{"formula": "Sc2HfIr2", "sg": "P-3m1, trigonal", "case": "+0.75% axial strain in the [11-20] direction", "xc": "PET-MAD-S 1.6 (machine-learned potential)", "volume [Å3/atom]": 19.9}
{"formula": "Ta4C2PS", "sg": "P-6m2, hexagonal", "case": "keeping the V4C2PS lattice", "xc": "SOGGA11", "average DOS within approximately ±0.2 eV of the Fermi level [states/eV per atom]": 0.342}